First-principles data

r2SCAN+rVV10//rev-vdW-DF2 predicts that C2H2 on the N/Ti-terminated (100) surface of TiN (remark: the same calculation in rev-vdW-DF2 missed its lab check on binding energies) has a ΔG_ads (harmonic approximation, 200 °C, 10 Pa) of 0.37 eV, a ΔG_ads (harmonic approximation, 300 °C, 10 Pa) of 0.62 eV and a ΔG_ads (harmonic approximation, 400 °C, 10 Pa) of 0.87 eV.

r2SCAN+rVV10//rev-vdW-DF2 predicts that SiH3Cl/Mo(110) (remark: the same calculation in rev-vdW-DF2 missed its lab check on binding energies; some starts fell apart, so it may be short-lived) has a ΔG_ads (harmonic approximation, 200 °C, 10 Pa) of -1.69 eV, a ΔG_ads (harmonic approximation, 300 °C, 10 Pa) of -1.44 eV and a ΔG_ads (harmonic approximation, 400 °C, 10 Pa) of -1.20 eV.

rev-vdW-DF2 gives Ru(C6H6)(tmm) adsorbed on Ru(0001) (tmm: trimethylenemethane) (remark: this method missed its lab check on binding energies) a ΔG_ads (harmonic approximation, 200 °C, 10 Pa) of -0.52 eV, a ΔG_ads (harmonic approximation, 300 °C, 10 Pa) of -0.26 eV and a ΔG_ads (harmonic approximation, 400 °C, 10 Pa) of -0.01 eV.

optB88-vdW//rev-vdW-DF2 gives CpH adsorbed on Ni/Si-terminated NiSi(010) (axes b < a < c) (remark: the same calculation in rev-vdW-DF2 missed its lab check on binding energies) a ΔG_ads (harmonic approximation, 200 °C, 10 Pa) of -0.78 eV, a ΔG_ads (harmonic approximation, 300 °C, 10 Pa) of -0.48 eV and a ΔG_ads (harmonic approximation, 400 °C, 10 Pa) of -0.19 eV.